Computed values

| Formula | Space group | Case | Method | Volume [Å³/atom] |
|---|---|---|---|---|
| CaCu2MnTc4O12 | Immm | - | r2SCAN+U+rVV10 | 10.6 |
| Y2MoO5(O2) | P-1 | - | r2SCAN+rVV10 | 11.9 |
| MgPdSb2Te2 | P21 | no spin | r2SCAN+rVV10 | 25.9 |
| Ba3YN3 | Cmc21 | - | DFT-r2SCAN | 23.2 |
| Mn2(CN2)N | P-4m2 | - | r2SCAN+rVV10 | 12.3 |
| MgB6H5 | Imma | - | DFT-r2SCAN | 20.7 |
| Mn2Ni2SbAs | I-42d | - | DFT-r2SCAN | 15.9 |
| HfFeZn2 | P3m1 | - | DFT-r2SCAN | 15.2 |